DFT results

Compound	Symmetry	Method	Enthalpy of formation at 298 K (harmonic approximation) [eV per atom]
Ru2Si	Pnma	r2SCAN+rVV10//rev-vdW-DF2	-0.406